DFT results

With PBEsol, we obtain for GeSi4C5 in P3m1 (lattice parameters set to SnSi4C5 values) a computed Eg of 1.60 eV. Calculations on Fe2CdSi in P4/mmm with LDA (VWN) yield a computed Eg of 0.00 eV. Calculations on Co3Si in P63/mmc (+1.5% uniaxial strain along [1-100]) with PBEsol yield a computed Eg of 0.00 eV. In experiments on unstrained Co3Si (phase not stated), the band gap is 0 eV (metallic, no gap). With r²SCAN, we obtain for ZrCrGaC in P3m1 a computed Eg of 0.00 eV.